First-principles data

compound & symmetry & case & theory & remark & result \\
\hline
WMoTe$_{4}$ & P-6m2 & - & GGA-PBE & doubtful: it includes the strain energy of another functional's geometry & E$_{form}$ -0.2 eV/atom \\
Pt$_{2}$Ni$_{2}$SiGe$_{3}$ & Pm & - & r²SCAN & - & mean bond length between the Pt site and its 10 nearest neighbours 2.673 Å \\
YInSi2O7 & C2 & - & HSE06@PBE & - & computed direct gap E$_{g}$,dir 5.496 eV \\
Zr$_{6}$FeTe$_{2}$ & P-62m & [1-100] axis strained uniaxially by -3% & GGA-PBEsol & - & N(E) within ~0.2 eV of E$_{F}$ 0.919 states/eV per atom; E(ε) − E(0) 9.761 meV/atom \\